First-principles data

PBEsol+D3(BJ) run on InGaPAs (space group Pmm2) finished: calculated min. direct gap = 0.284 eV
r2SCAN+D4 run on Au2In2Sb (space group P-3m1), -4.5% uniaxial strain along [11-20], other dimensions held finished: density of states within about 0.2 eV of the Fermi energy = 0.349 states/eV per atom
PET-OMAD-S (machine-learned potential) run on Au2AgZn (space group P4/mmm) finished: elastic stiffness c44 = 47.87 GPa, Poisson's ratio (Voigt–Reuss–Hill average) = 0.407, polycrystalline longitudinal sound velocity = 3.370 km/s, transverse wave speed c_T in a polycrystalline solid = 1.332 km/s, Debye temperature from elastic constants = 178.3 K
HISS+SOC run on PoO2 (space group Fm-3m) finished: calculated min. direct gap = 4.286 eV
MS-PBEl run on Fe2Al3 (space group P-3m1) (remark: not the ground state; doubtful: it includes the strain energy of another functional's geometry) finished: formation energy = -0.21 eV per atom
WC run on LiZrPdIn (space group F-43m) finished: m_e* = 0.85 m₀
DFT-PBEsol run on ordered LiTa0.5Nb0.5O3 (space group Imm2) finished: calculated VBM–CBM gap = 2.59 eV
DD-r2SCANH run on In2GaAl2N5 (space group R3m), +2% uniaxial strain along [1-100] finished: calculated min. direct gap = 2.285 eV
HLE17 run on ZrTiSnTe6 (space group P3m1) finished: density of states within about 0.2 eV of the Fermi energy = 0.375 states/eV per atom
DFT-PBEsol run on ZrGe5O3 (space group P31m) finished: theoretical density = 6.270 g/cm^3, mean nearest-neighbor separation = 2.199 Å, cell parameter a = 5.238 Å, c-axis lattice parameter = 5.600 Å, ⟨d_NN⟩ (Ge site, 3-fold coordination) = 2.411 Å
DFT-PBEsol run on BaLuCuSe3 (space group Cmcm) finished: calculated min. direct gap = 1.091 eV
DFT-PBEsol run on BaTiRuAs2 (space group I-4m2) finished: average volume per atom = 21.2 Å³/atom
r2SCAN+D3(BJ)-ATM run on RuZnGaAl (space group F-43m) finished: formation energy = -0.13 eV per atom
DFT-HSE06 run on Pb3SiO8 (space group R-3) finished: calculated VBM–CBM gap = 0.48 eV
rVV10 run on N2S3O2 (space group C2/c) (remark: without LO-TO splitting) finished: highest-frequency Γ mode without LO–TO splitting = 1125 cm⁻¹
DFT (LDA) run on CuAl2-type AgIn2 finished: density of states within about 0.2 eV of the Fermi energy = 0.388 states/eV per atom